{"compound": "SiGe", "space_group": "P63/mmc", "method": "GFN1-xTB (tight binding)", "B0 [GPa]": 104}
{"compound": "Ba3HfTi2O9", "space_group": "P4/mmm", "method": "SevenNet-l3i5 (machine-learned potential)", "formation energy from the elements [eV atom⁻¹]": -3.17}
{"compound": "Li2LaV2O7 (lithium lanthanum vanadium oxide)", "space_group": "I4/mmm", "method": "PBE+U", "highest spin magnetic moment among all atomic sites [Bohr magnetons]": 0.580}
{"compound": "Ba3ZrTi2O9 (barium zirconium titanium oxide)", "space_group": "P4/mmm", "system": "(001) biaxial strain, ε = -2.4%", "method": "WC", "effective mass of electrons [m₀]": 0.58}
{"compound": "HfSn3O8 (hafnium tin oxide)", "space_group": "C2/m", "system": "(001) biaxial strain, ε = +0.8%", "method": "HSE06@PBE", "calculated bandgap [eV]": 3.63}
{"compound": "K6O7Si2", "space_group": "P21/c", "system": "uniaxial strain ε = +0.8% along [010]", "method": "LDA", "effective mass of electrons [m₀]": 0.47}
{"compound": "Ca3Mn2O7 (calcium manganese oxide)", "space_group": "Cmcm", "method": "PBE", "reciprocal of the direction-averaged inverse hole effective mass [m₀]": 2.324, "highest spin magnetic moment among all atomic sites [Bohr magnetons]": 2.398}
{"compound": "InAlO3 (indium aluminum oxide)", "space_group": "R32", "system": "(10-10) biaxial strain, ε = -1%", "method": "HSE06@PBE", "calculated bandgap [eV]": 4.27}
{"compound": "B6N5As", "space_group": "R32", "method": "r2SCAN", "calculated bandgap [eV]": 1.92}
{"compound": "intermetallic MnPtNi2", "space_group": "Pmmm", "method": "PBE", "density of electronic states g(E) within roughly 0.2 eV on either side of the Fermi level [states/eV per atom]": 1.199, "average band velocity magnitude at EF [10⁵ m/s]": 2.334, "spin polarization around the Fermi energy [%]": -18.93, "highest spin magnetic moment among all atomic sites [Bohr magnetons]": 3.506}
{"compound": "W3ZrSi5 (tungsten zirconium silicide)", "space_group": "Cm", "method": "SevenNet-l3i5 (machine-learned potential)", "B0 [GPa]": 183}
{"compound": "intermetallic WMo", "space_group": "Cmmm", "method": "LDA", "density of electronic states g(E) within roughly 0.2 eV on either side of the Fermi level [states/eV per atom]": 0.550, "average band velocity magnitude at EF [10⁵ m/s]": 7.618}
{"compound": "CdGeH2O4", "space_group": "Pm", "system": "(001) biaxial strain, ε = -3%", "method": "PBEsol", "longest H–neighbour distance in the first coordination sphere [angstrom]": 1.111, "ε⊥ (normal to the (001) plane) [%]": 2.413}
{"compound": "Ge2SbScTe5", "space_group": "P3m1", "method": "GLLB-SC", "reciprocal of the direction-averaged inverse hole effective mass [m₀]": 0.125}
{"compound": "Rb2LiBiCl6 (rubidium lithium bismuth chloride)", "space_group": "P4/mmm", "method": "PBEsol", "calculated bandgap [eV]": 1.50}
{"compound": "CsCl-type AlIr", "method": "SevenNet-l3i5 (machine-learned potential)", "remark": "without LO-TO splitting", "maximum zone-center phonon frequency (no LO-TO splitting) [cm⁻¹]": 258}